First-principles data

Q: What does PET-OMat-S (machine-learned potential) give for Ti<sub>6</sub>Mo<sub>2</sub>CuNi<sub>3</sub> [I4mm] (remark: doubtful: the cell and its end members may not have kept one structure)?
A: The energy of mixing from Ti3MoCu2 and Ti3MoNi2 in the P4/mmm structure is -0.573 meV/atom.